Simulation summary

| Compound | Case | Theory | Remark | log10 of the rate constant of the reverse reaction in s⁻¹ at 250 °C |
|---|---|---|---|---|
| bare Cu(111) | reaction Hf(NMe2)4 → C8H23HfN4* + H* (by C-H scission; Hf(NMe2)4 = tetrakis(dimethylamido)hafnium) at a full inhibitor layer of thiophene (bound by thiophene → C4H3S* + ½ H2; 4.7 per nm²), 1.48 nm² cell, gas at 10 Pa | transition-state theory on rev-vdW-DF2//r2SCAN+rVV10 | not checked against measurements; a product has no bond to the surface, and might desorb; an unconfirmed saddle; the inhibitors move aside, over an unknown barrier; with estimated vibrations | 7.6 |
| amorphous HfO2 with a surface F density of 6.7 nm⁻² | reaction MoF6 → MoF5* + F* (with one of the surface's O pulled off it and onto the Mo in the product's settled form), 10 Pa gas pressure, 1.19 nm² cell | transition-state theory on r2SCAN+rVV10 | this method missed its lab check on sticking probabilities; one patch of a glass that a learned potential made; the slab has a lower form | 4.1 |